Q: What does r²SCAN give for Ti3Tl on amorphous ZrO2 (remark: a learned potential made the glass)?
A: The work function of the parted electrode is 3.51 eV and the unrelaxed work of separation is 2.92 J/m².

Q: What does r²SCAN give for the OsRe/a-HfSiO4 interface (remark: a learned potential made the glass)?
A: The work function of the parted electrode is 4.64 eV and the unrelaxed work of separation is 1.28 J/m².

Task: estimate the r²SCAN result for Ga on amorphous HfSiO4 (remark: a learned potential made the glass).
Answer: work function of the parted electrode 4.22 eV and unrelaxed work of separation 0.398 J/m²

Q: What does r²SCAN give for the Tc3Ru/a-Al2O3 interface (remark: a learned potential made the glass)?
A: The work function of the parted electrode is 4.25 eV and the unrelaxed work of separation is 1.90 J/m².

Task: estimate the r²SCAN result for Sr3Ru on amorphous HfO2 (remark: a learned potential made the glass).
Answer: work function of the parted electrode 2.62 eV

Q: What does r²SCAN give for the Hf3Sc/a-HfO2 interface (remark: a learned potential made the glass)?
A: The work function of the parted electrode is 3.27 eV and the unrelaxed work of separation is 3.74 J/m².

Task: estimate the r²SCAN result for the Zr3Rh/a-Al2O3 interface (remark: a learned potential made the glass).
Answer: work function of the parted electrode 3.37 eV and unrelaxed work of separation 3.35 J/m²

Task: estimate the r²SCAN result for HfMn on amorphous Al2O3 (remark: a learned potential made the glass).
Answer: work function of the parted electrode 3.45 eV and unrelaxed work of separation 3.47 J/m²

Q: What does r²SCAN give for the Ta3Rh/a-HfO2 interface (remark: a learned potential made the glass)?
A: The work function of the parted electrode is 4.03 eV and the unrelaxed work of separation is 3.29 J/m².

Q: What does r²SCAN give for the CaHf/a-Al2O3 interface (remark: a learned potential made the glass)?
A: The work function of the parted electrode is 2.77 eV and the unrelaxed work of separation is 2.60 J/m².

Q: What does r²SCAN give for the Nb3Tc/a-HfO2 interface (remark: a learned potential made the glass)?
A: The work function of the parted electrode is 3.87 eV and the unrelaxed work of separation is 3.12 J/m².

Q: What does r²SCAN give for Bi3Nb on amorphous Al2O3 (remark: a learned potential made the glass)?
A: The work function of the parted electrode is 4.07 eV and the unrelaxed work of separation is 0.167 J/m².

Q: What does r²SCAN give for the Sr3Hf/a-ZrO2 interface (remark: a learned potential made the glass)?
A: The work function of the parted electrode is 2.76 eV.

Q: What does r²SCAN give for the Nb3Pb/a-Al2O3 interface (remark: a learned potential made the glass)?
A: The work function of the parted electrode is 4.19 eV and the unrelaxed work of separation is 0.800 J/m².

Q: What does r²SCAN give for the Re/a-ZrO2 interface (remark: a learned potential made the glass)?
A: The work function of the parted electrode is 4.55 eV and the unrelaxed work of separation is 3.05 J/m².

Q: What does r²SCAN give for AlAu on amorphous HfO2 (remark: a learned potential made the glass)?
A: The work function of the parted electrode is 4.35 eV and the unrelaxed work of separation is 1.90 J/m².

Task: estimate the r²SCAN result for Re3Zr on amorphous ZrO2 (remark: a learned potential made the glass).
Answer: work function of the parted electrode 3.57 eV and unrelaxed work of separation 3.44 J/m²

Task: estimate the r²SCAN result for the MoPt/a-HfSiO4 interface (remark: a learned potential made the glass).
Answer: work function of the parted electrode 4.49 eV and unrelaxed work of separation 1.24 J/m²

Q: What does r²SCAN give for the Ti3Zr/a-ZrO2 interface (remark: a learned potential made the glass)?
A: The work function of the parted electrode is 3.55 eV and the unrelaxed work of separation is 4.80 J/m².

Q: What does r²SCAN give for the W3Au/a-Al2O3 interface (remark: a learned potential made the glass)?
A: The work function of the parted electrode is 4.45 eV and the unrelaxed work of separation is 1.42 J/m².

Q: What does r²SCAN give for the WSi3/a-HfO2 interface (remark: a learned potential made the glass)?
A: The work function of the parted electrode is 4.75 eV and the unrelaxed work of separation is 1.63 J/m².

Q: What does r²SCAN give for Nb3Mo on amorphous Al2O3 (remark: a learned potential made the glass)?
A: The work function of the parted electrode is 3.83 eV and the unrelaxed work of separation is 2.78 J/m².

Q: What does r²SCAN give for the Ba3Ni/a-ZrO2 interface (remark: a learned potential made the glass)?
A: The work function of the parted electrode is 2.34 eV.

Task: estimate the r²SCAN result for the InLu/a-Al2O3 interface (remark: a learned potential made the glass).
Answer: work function of the parted electrode 3.16 eV and unrelaxed work of separation 2.07 J/m²

Task: estimate the r²SCAN result for Sc3Hf on amorphous HfO2 (remark: a learned potential made the glass).
Answer: work function of the parted electrode 3.19 eV and unrelaxed work of separation 4.28 J/m²

Task: estimate the r²SCAN result for Pt3V on amorphous HfO2 (remark: a learned potential made the glass).
Answer: work function of the parted electrode 4.75 eV and unrelaxed work of separation 2.09 J/m²

Q: What does r²SCAN give for CoZr on amorphous HfO2 (remark: a learned potential made the glass)?
A: The work function of the parted electrode is 3.37 eV and the unrelaxed work of separation is 3.40 J/m².

Q: What does r²SCAN give for the Bi3Cu/a-ZrO2 interface (remark: a learned potential made the glass)?
A: The work function of the parted electrode is 4.02 eV and the unrelaxed work of separation is 0.189 J/m².

Q: What does r²SCAN give for the AlTa/a-HfO2 interface (remark: a learned potential made the glass)?
A: The work function of the parted electrode is 4.20 eV and the unrelaxed work of separation is 2.25 J/m².

Task: estimate the r²SCAN result for the Ni3Au/a-Al2O3 interface (remark: a learned potential made the glass).
Answer: work function of the parted electrode 4.71 eV and unrelaxed work of separation 0.852 J/m²

Task: estimate the r²SCAN result for the TiSi3/a-Al2O3 interface (remark: a learned potential made the glass).
Answer: work function of the parted electrode 4.48 eV and unrelaxed work of separation 1.37 J/m²

Q: What does r²SCAN give for Cd3Ru on amorphous ZrO2 (remark: a learned potential made the glass)?
A: The work function of the parted electrode is 3.83 eV and the unrelaxed work of separation is 0.572 J/m².